With r2SCAN+rVV10, we obtain for monoclinic C16H14CdN6 [P21/c] a mean Bader basin volume (Cd) of 15.3 Å³, a mean Bader basin volume (C) of 10.5 Å³, a mean Bader basin volume (N) of 13.7 Å³ and a mean Bader basin volume (H) of 6.1 Å³.